At the r²SCAN+rVV10 level, the point defect Ge_Ti in hexagonal TiB2 (1 in 8) shows an energy of substitution of 7.6 eV.

According to PET-MAD-S 1.6 (machine-learned potential), the point defect Nb_Bi in La2BiO2 [I4/mmm, tetragonal] (1 in 5) has an energy of substitution of 4.6 eV.

At the DFT-PBEsol level, the point defect Ga_Si in Sr3Pd7Si2 [C2/m, monoclinic] (1 in 6) shows an energy of substitution of 0.3 eV.

At the DFT-r2SCAN level, the point defect Ni_Cu in Cu2Al3 [P-3m1, trigonal] (1 in 12) shows an energy of substitution of -1.4 eV.

At the DFT-PBEsol level, the point defect Na_Cu in infinite-layer CaCuO2 (1 in 8) shows an energy of substitution of -0.6 eV.

According to DFT-PBEsol, the point defect Cd_Pb in Ba3ScPb2O9 [P-3m1, trigonal] (1 in 4) has an energy of substitution of 2.4 eV.

According to r²SCAN+D3(BJ)-ATM, the point defect Te_As (site 2 of 2) in In7P3As4 [R3, rhombohedral] (1 in 8) (remark: doubtful: it includes the strain energy of another functional's geometry) has an energy of substitution of 0.5 eV.

According to DFT (LDA), the point defect Cd_Bi in Zr6BiSb [Pm-3, cubic] (1 in 4) (remark: doubtful: it includes the strain energy of another functional's geometry) has an energy of substitution of 0.7 eV.

At the DFT-PBEsol level, the point defect Te_Bi (site 1 of 2) in BiAs2S4 [P1, triclinic] (1 in 4) shows an energy of substitution of 1.6 eV.

According to vdW-DF-cx, Hf substituting for Ti (next to 3 C) in Ti5Al2C2N [R-3m] (1 in 20) (remark: doubtful: it includes the strain energy of another functional's geometry) has an energy of substitution of 0.4 eV.

At the MS0 level, the point defect Au_Hg (4-fold site) in Cs5Hg19 [I4/m, tetragonal] (1 in 19) (remark: doubtful: it includes the strain energy of another functional's geometry) shows an energy of substitution of 0.1 eV.

At the MS-PBEl level, the point defect Ga_Ge (6-fold site) in monoclinic CaGe2O5 (1 in 8) (remark: doubtful: it includes the strain energy of another functional's geometry) shows an energy of substitution of 1.4 eV.